Computed values

Formula; System; Theory; Remark; Bond dissociation energy D_0 [eV]
gas-phase dissociation MoF5(NHtBu) → MoF4(NHtBu) + F; -; PBE0-D3(BJ)//ωB97X-D3(BJ); not checked against measurements; 3.13
gas-phase dissociation RhCp(CO)(CNMe) → Rh(CO)(CNMe) + Cp; CNMe: methyl isocyanide; PBE0-D3(BJ)//ωB97X-D3(BJ); not checked against measurements; 3.51